formula & symmetry & system & theory & nearest-neighbour Pb–P distance, charge state +1 [angstrom] & distance of the Pb atom from the lattice site, charge +1 [angstrom] & nearest-neighbour Pb–P distance, charge state -1 [angstrom] & distance of the Pb atom from the lattice site, charge -1 [angstrom] \\
\hline
ordered In0.5Al0.5P & P-4m2, no. 115 & Pb_{Al} center & DD-RSH-CAM & 2.58 & 0.01 & 2.75 & 0.25 \\